crystal; system; method; remark; binding energy (positive if bound) relative to 2 separate atoms of interstitial F 4.2 Å into the amorphous Al2O3 (Fermi level at the VBM of amorphous InGaZnO4) [eV]; binding energy (positive if bound) relative to 2 separate atoms of interstitial F 4.2 Å into the amorphous Al2O3 (Fermi level at mid-gap of amorphous InGaZnO4) [eV]; binding energy (positive if bound) relative to 2 separate atoms of interstitial F 4.2 Å into the amorphous Al2O3 (Fermi level at the CBM of amorphous InGaZnO4) [eV]
an O vacancy with added 2 F near the interface of amorphous Al2O3 on amorphous InGaZnO4; 5.1 Å into the amorphous Al2O3 from interface 2; DFT-HSE06; "one site in one model; includes a wider rearrangement of the stack; a lower structure may be missing; not checked against measurements"; 0.80; 0.80; 0.80